Calculated properties

At the PBE+U level, Cu$_2$CrOF$_4$ (Cmcm) shows a formation energy per atom of -2.01 eV per atom. At the DFT (PBE) level, AuAg2In3 (Amm2) (remark: doubtful: it includes the strain energy of another functional's geometry) shows a formation energy per atom of 0.05 eV per atom.